Q: What does rSCAN give for SrPt3Sn2 in P6/mmm, No. 191?
A: The cell volume per atom is 21.3 Å³/atom.

Q: What does HSE06 give for BaRh2Cu3 in P6/mmm, No. 191?
A: The cell volume per atom is 16.8 Å³/atom.